We ran GW (G0W0@r2SCAN) on C2H6P2S6 (space group P21/c, #14) and found that its calculated band gap is 3.74 eV.